WC gives ordered Ga₀.₅Al₁.₅O₃ (R3̄) (R3̄ configuration, 50% heteroatomic pairs) (remark: doubtful: it includes the strain energy of another functional's geometry) an E − E(R3 ordering) of 4.506 meV atom⁻¹.

SevenNet-l3i5 (machine-learned potential) gives ordered In₁.₅Ga₀.₅O₃ (R32) (R32 configuration, 38% heteroatomic pairs) an E − E(R3 ordering) of 0.866 meV atom⁻¹.

r2SCAN gives BiInGa2O6 (R-3) (R-3 order with 0% unlike pairs) (remark: doubtful: it includes the strain energy of another functional's geometry) an E − E(R3 ordering) of -30.24 meV atom⁻¹.

SCAN predicts that Li₂SbAsO₆ (R3̄) (R3̄ configuration, 0% heteroatomic pairs) has an E − E(R3 ordering) of 26.86 meV atom⁻¹.

PBE predicts that the scandium indium oxide ScIn₃O₆ (R3̄) has an E − E(R3 ordering) of -6.273 meV atom⁻¹.

PBE gives the scandium gallium oxide Sc₃GaO₆ (R32) (R32 configuration, 38% heteroatomic pairs) an E − E(R3 ordering) of 0.079 meV atom⁻¹.

MACE-MPA-0 (machine-learned potential) predicts that the scandium indium aluminum oxide ScInAl₂O₆ (R32) (R32 configuration, 0% heteroatomic pairs) has an E − E(R3 ordering) of -2.440 meV atom⁻¹.